DFT results

Co4GaSe8 in F-43m was studied in PBEsol, where its min. optical phonon freq. at Γ (imag. as negative) equals 97.84 cm-1. A neutral N vacancy (site 2 of 2) in Hf8Ga2C3N3 in P-3m1 (simulation box of 48 atoms) was studied in PBEsol, where its mean density of states in a window of roughly ±0.4 eV centred on E_F equals 0.305 states/eV per atom. Within HSE06, Li substituting for Zr in ZrGeO4 in I41/a (1 in 8) is found to have a calculated width of the largest electronic gap close to E_F of 4.594 eV, a calculated energy gap between occupied and unoccupied states of 0.114 eV, a total magnetic moment per cell of 3 Bohr magnetons and a maximum site-projected spin moment of 0.446 Bohr magnetons. The (11-20) surface plane of TaW2MoN4 in P-6m2 (7.1 Å slab) was studied in AM05, where its mean density of states in a window of roughly ±0.2 eV centred on E_F equals 0.539 states/eV per atom.